Simulation summary

formula, space group, case, method, remark, result
wurtzite GaN, "P63mc, hexagonal", "As_N-V_N, total magnetic moment 0 μB for q = +3 and 1 μB for q = +2, metastable configuration at q = +2", r²SCAN, "one charge is never the lowest (negative U); one charge would lose its carrier to a band; such barriers missed their lab check, and real ones can be far lower", "classical electron trapping barrier from configuration-coordinate potential energy curves, defect charge +3 before capture 0.81 eV; Marcus electron-capture barrier, q = +3 0.87 eV; classical hole capture barrier at charge +2 from the configuration coordinate diagram 0.23 eV; Marcus barrier height for hole trapping at the defect with charge +2 0.22 eV"
alpha-Al2O3, "R-3c, rhombohedral", "point defect Te_O, M_tot = 0 μ_B at q = 0, M_tot = 1 μ_B at q = -1", r²SCAN, "one charge is never the lowest (negative U); one vibration describes it poorly; one charge would lose its carrier to a band; from an extrapolated curve; such barriers missed their lab check, and real ones can be far lower", "classical electron trapping barrier from configuration-coordinate potential energy curves, defect charge 0 before capture 0.81 eV; Marcus electron-capture barrier, q = 0 0.71 eV; Marcus barrier height for hole trapping at the defect with charge -1 1.63 eV"
hafnium zirconium oxide (HfZrO4), "Pc, monoclinic", "C_O-H_i, O site, CN = 2 Hf + 2 Zr, ⟨d⟩ = 2.19 Å, M = 1 μB (q = -2) and 0 μB (q = -3), metastable geometry for q = -2", HISS, "one charge is never the lowest (negative U); the host also self-traps holes; from an extrapolated curve; such barriers missed their lab check, and real ones can be far lower", classical hole capture barrier at charge -3 from the configuration coordinate diagram 2.00 eV
monoclinic HfO2, -, "point defect W_i, M_tot = 1 μ_B at q = -1, M_tot = 0 μ_B at q = -2", HISS, "the carrier changes its orbital on the way; such barriers missed their lab check, and real ones can be far lower", "classical electron trapping barrier from configuration-coordinate potential energy curves, defect charge -1 before capture 0.05 eV; Marcus electron-capture barrier, q = -1 0.02 eV"
zircon-type HfSiO4, -, "point defect Bi_Hf, M_tot = 0 μ_B at q = +1, M_tot = 1 μ_B at q = 0", DD-r2SCAN, "such barriers missed their lab check, and real ones can be far lower", classical hole capture barrier at charge 0 from the configuration coordinate diagram 0.63 eV; Marcus barrier height for hole trapping at the defect with charge 0 0.44 eV
indium gallium zinc oxide (InGaZnO4), "P2/m, monoclinic", "Hf_In-V_Ga, with an ordered cation distribution, In sublattice site surrounded by 6 O at 2.19 Å on average, net spin moment 2 μB when the charge is 0 and 1 μB when it is -1", HISS, "one charge is never the lowest (negative U); from an extrapolated curve; such barriers missed their lab check, and real ones can be far lower", classical hole capture barrier at charge -1 from the configuration coordinate diagram 0.08 eV
zinc-blende SiC, -, "point defect Au_Si, M_tot = 1 μ_B at q = +2, M_tot = 2 μ_B at q = +1", DD-r2SCAN, "such barriers missed their lab check, and real ones can be far lower", classical hole capture barrier at charge +1 from the configuration coordinate diagram 0.00 eV; Marcus barrier height for hole trapping at the defect with charge +1 0.00 eV
bixbyite In2O3, "Ia-3, cubic", "C_O-H_i, M_tot = 1 μ_B at q = 0, M_tot = 0 μ_B at q = -1", HSE06, "one charge is never the lowest (negative U); the carrier changes its orbital on the way; the host also self-traps holes; from an extrapolated curve; such barriers missed their lab check, and real ones can be far lower", classical hole capture barrier at charge -1 from the configuration coordinate diagram 0.96 eV
alpha-quartz SiO2, -, "Zr_Si-V_O, M_tot = 1 μ_B at q = +1, M_tot = 0 μ_B at q = 0", DD-r2SCAN, "one charge is never the lowest (negative U); such barriers missed their lab check, and real ones can be far lower", classical hole capture barrier at charge 0 from the configuration coordinate diagram 1.89 eV; Marcus barrier height for hole trapping at the defect with charge 0 1.28 eV
w-AlN, -, "point defect O_i, total magnetic moment 1 μB for q = -1 and 0 μB for q = -2, metastable configuration at q = -1", r²SCAN, "one charge is never the lowest (negative U); such barriers missed their lab check, and real ones can be far lower", "classical electron trapping barrier from configuration-coordinate potential energy curves, defect charge -1 before capture 0.35 eV; Marcus electron-capture barrier, q = -1 0.81 eV; Marcus barrier height for hole trapping at the defect with charge -2 0.16 eV"
monoclinic ZrO2, "P21/c, monoclinic", "point defect C_i, total magnetic moment 1 μB for q = +3 and 0 μB for q = +2, metastable configuration at q = +2", HISS, "one charge is never the lowest (negative U); such barriers missed their lab check, and real ones can be far lower", "classical electron trapping barrier from configuration-coordinate potential energy curves, defect charge +3 before capture 0.22 eV; Marcus electron-capture barrier, q = +3 0.13 eV"
zinc-blende InP, F-43m, "Ta on In's site, net spin 1 μB at charge +1 and 2 μB at charge 0", HISS, "from an extrapolated curve; such barriers missed their lab check, and real ones can be far lower", classical hole capture barrier at charge 0 from the configuration coordinate diagram 1.46 eV
diamond cubic Si, "Fd-3m, cubic", "Bi_Si-C_i, M_tot = 1 μ_B at q = 0, M_tot = 0 μ_B at q = -1", r²SCAN, "such barriers missed their lab check, and real ones can be far lower", "classical electron trapping barrier from configuration-coordinate potential energy curves, defect charge 0 before capture 0.08 eV; Marcus electron-capture barrier, q = 0 0.07 eV; Marcus barrier height for hole trapping at the defect with charge -1 0.73 eV"
zinc-blende GaAs, -, "point defect Fe_i, total magnetic moment 4 μB for q = +2 and 3 μB for q = +1, metastable configuration at q = +2", DD-r2SCAN, "one charge would lose its carrier to a band; such barriers missed their lab check, and real ones can be far lower", classical hole capture barrier at charge +1 from the configuration coordinate diagram 0.07 eV; Marcus barrier height for hole trapping at the defect with charge +1 0.07 eV
zinc-blende GaP, -, "point defect Cl_P, M_tot = 1 μ_B at q = +1, M_tot = 0 μ_B at q = 0", HISS, "one charge is never the lowest (negative U); one vibration describes it poorly; from an extrapolated curve; such barriers missed their lab check, and real ones can be far lower", classical hole capture barrier at charge 0 from the configuration coordinate diagram 0.02 eV
beta-Ga2O3, -, "point defect Au_Ga, gallium site having 6 oxygen neighbours, mean distance 2.00 Å, excess of spin-up over spin-down worth 0 μB at charge +2 and 1 μB at charge +1", DD-r2SCAN, "the host also self-traps holes; such barriers missed their lab check, and real ones can be far lower", classical hole capture barrier at charge +1 from the configuration coordinate diagram 0.06 eV; Marcus barrier height for hole trapping at the defect with charge +1 0.05 eV